First-principles data

GGA-PBEsol gives Na2Cd2GeSn in P-6m2 a mean atomic volume of 23 Å3/atom.
EAM (force field) predicts that TiTaPt2AlCu3 in Pmm2 (remark: doubtful: it relaxed to a cell whose proportions differ from the given one's by over 8%) has a mean atomic volume of 14 Å3/atom.
HSEsol predicts that ordered Mg0.5Zn0.5S in P3m1 has a mean atomic volume of 21 Å3/atom.
PET-OMat-S (machine-learned potential) gives NaAuS2 in Cmcm a mean atomic volume of 27 Å3/atom.
PET-OMat-S (machine-learned potential) predicts that Zr2PdNiSi4 in Pm has a mean atomic volume of 16 Å3/atom.
r2SCAN+rVV10 predicts that Nb2MoS4Se2 in P-6m2 has a mean atomic volume of 20 Å3/atom.
PET-OMAD-S (machine-learned potential) gives Cu2HgPbS3Se in P1 (P1 order with 50% unlike pairs) a mean atomic volume of 22 Å3/atom.
r²SCAN gives AlBN2 in P3m1 a mean atomic volume of 8 Å3/atom.